{"compound": "1T-niobium diselenide", "system": "[11-20] axis strained uniaxially by +1.2%", "method": "r2SCAN+D3(BJ)", "lattice constant a [Å]": 3.486, "lattice constant c [Å]": 6.225, "density [g/cm³]": 6.314, "mean distance to the nearest neighbour [Å]": 2.598, "shortest distance from Nb to its first shell of neighbours [Å]": 2.598, "longest distance from Nb to its first shell of neighbours [Å]": 2.603, "measured": "unstrained NbSe2 (CdI2 type, P-3m1): a = 3.53, c = 6.29 Å (listed with 1050 C); unstrained NbSe2 (hexagonal, P63/mmc): density = 6.3 g/cm³ (298 K)"}
{"compound": "Y4Ni4Ga", "space_group": "C2/m", "method": "SevenNet-0 (machine-learned potential)", "remark": "without LO-TO splitting", "highest zone-center phonon [cm-1]": 217}
{"compound": "YZnAl", "space_group": "P63/mmc", "system": "-3.6% biaxial strain in the (0001) plane", "method": "vdW-DF-cx", "remark": "doubtful: the average over energy may be far from the value at the Fermi level itself, and can even change the other way", "density of states within about 0.2 eV of the Fermi level [states/eV per atom]": 0.599}
{"compound": "PtCuGaCd", "space_group": "F-43m", "method": "vdW-DF2", "density of states within about 0.2 eV of the Fermi level [states/eV per atom]": 0.308, "mean Fermi velocity [10⁵ m/s]": 10.62}
{"compound": "C6H4BrNO", "space_group": "P21/c", "system": "at 6 GPa", "method": "SCAN0", "theoretical smallest direct gap [eV]": 4.652}
{"compound": "CH4P2O", "space_group": "P-421m", "system": "external pressure of 3 GPa", "method": "rVV10", "hole mass (harmonic mean over directions) [m_e]": 1.026}
{"compound": "Zn2GeTiP4", "space_group": "I-4", "method": "PBEsol+DMFT", "largest lasting moment of a d shell in the paramagnet [μB]": 0.000, "largest instantaneous moment of a d shell [μB]": 1.482}
{"compound": "Ti2Co3Ni2Al3", "space_group": "P4mm", "system": "[100] axis strained uniaxially by +4.5%", "method": "GGA-PBEsol", "density of states within about 0.2 eV of the Fermi level [states/eV per atom]": 0.757, "spin polarisation near the Fermi level [%]": -3.35, "largest spin moment on one atom [μB]": 0.445, "energy relative to the unstrained cell [meV/atom]": 5.900, "uniaxial stress, positive in tension [GPa]": 3.860}
{"compound": "Pb2SnSiP4", "space_group": "I-4", "method": "DFT-LDA", "remark": "doubtful: it relaxed to a cell whose proportions differ from the given one's by over 8%", "formation energy [eV/atom]": 0.09}
{"compound": "ZrTi3Se12", "space_group": "Cm", "system": "+1% uniaxial strain along [100]", "method": "r2SCAN+D3(BJ)", "energy relative to the unstrained cell [meV/atom]": 0.545, "uniaxial stress, positive in tension [GPa]": 0.888}
{"compound": "HfW4Se10", "space_group": "P-3m1", "method": "PET-MAD-S 1.6 (machine-learned potential)", "remark": "doubtful: it includes the strain energy of another functional's geometry", "formation energy [eV/atom]": -0.56}
{"compound": "Zr5Ru4In", "space_group": "P4/mmm", "method": "PET-OMat-S (machine-learned potential)", "remark": "without LO-TO splitting", "highest zone-center phonon [cm-1]": 259}
{"compound": "barium iron niobate", "space_group": "Fm-3m", "method": "r²SCAN", "remark": "not the ground state", "lattice constant a [Å]": 8.114, "density [g/cm³]": 6.459, "mean distance to the nearest neighbour [Å]": 2.180}
{"compound": "MgPbZn2Se2S2", "space_group": "Cm", "method": "HISS+SOC", "volume [Å³/atom]": 23.0}
{"compound": "C10H16O5", "space_group": "P1", "system": "external pressure of 1 GPa", "method": "DFT-LDA", "theoretical smallest direct gap [eV]": 5.432}
{"compound": "Li3MgPt4Zn4", "space_group": "Cm", "method": "r²SCAN", "density [g/cm³]": 10.80, "mean distance to the nearest neighbour [Å]": 2.625, "lattice constant a [Å]": 5.661, "lattice constant b [Å]": 8.618, "lattice constant c [Å]": 6.996, "β of the conventional cell [°]": 101.6}